Calculated properties

At the GGA-PBE level, monoclinic ordered PbSe$_{0.5}$Te$_{0.5}$ in Pm (+1.5% biaxial strain parallel to (010)) shows a hole mass (harmonic mean over directions) of 0.189 m_e and a mean in-plane stress, positive in tension of 0.783 GPa.
According to SCAN, trigonal Ga$_2$AlPAs$_2$ in P3m1 (+1.5% biaxial strain parallel to (11$\bar{2}$0)) has a hole mass (harmonic mean over directions) of 0.153 m_e, an energy relative to the unstrained cell of 5.373 meV/atom and a mean in-plane stress, positive in tension of 2.438 GPa.
At the GGA-PBEsol level, orthorhombic GaAl$_2$P$_2$N in Imm2 shows a hole mass (harmonic mean over directions) of 0.316 m_e, a shear modulus (Hill average) of 55.44 GPa and a Young's modulus (Hill average) of 141.9 GPa.
At the GGA-PBE level, tetragonal PbLaScO$_4$ in I4mm (uniaxially strained by +3% along [001]) shows a hole mass (harmonic mean over directions) of 0.773 m_e.
At the GGA-PBE level, monoclinic HfMoO$_5$ in Pm (+3% axial strain along [100] at fixed cross-section) shows a hole mass (harmonic mean over directions) of 2.053 m_e, an energy relative to the unstrained cell of 5.499 meV/atom and a uniaxial stress, positive in tension of 4.119 GPa.
According to TPSS, tetragonal ordered Mg$_{0.5}$Zn$_{0.5}$O in P4/mmm (uniaxially strained by +2% along [100]) (remark: doubtful) has a hole mass (harmonic mean over directions) of 0.747 m_e.
At the r²SCAN level, ZrWO5 in Pm shows a hole mass (harmonic mean over directions) of 1.937 m_e.
According to r²SCAN, a two-dimensional structure of SnPt$_2$S$_2$Te$_3$Se (uniaxial strain ε$_{xx}$ = +1.2%, x ∥ shortest lattice vector) has a hole mass (harmonic mean over directions) of 0.863 m_e, an energy relative to the unstrained cell of 1.274 meV/atom and a uniaxial stress, positive in tension of 0.835 N/m.
According to GLLB-SC, trigonal Ba$_2$SrSi$_6$N$_2$O$_{12}$ in P3 (at 3 GPa) has a hole mass (harmonic mean over directions) of 2.209 m_e.
According to LDA, GaAlN2 in R3m (+2% biaxial strain in the (0001) plane) has a hole mass (harmonic mean over directions) of 0.484 m_e, an energy relative to the unstrained cell of 12.44 meV/atom and a mean in-plane stress, positive in tension of 8.975 GPa.
According to GLLB-SC, monoclinic ordered Cd$_{0.25}$Zn$_{0.75}$Se in Cm (at 12 GPa) has a hole mass (harmonic mean over directions) of 0.361 m_e.
At the r²SCAN level, monoclinic InAlB$_2$N$_4$ in Pm (+2% biaxial strain parallel to (010)) (remark: doubtful) shows a hole mass (harmonic mean over directions) of 0.532 m_e.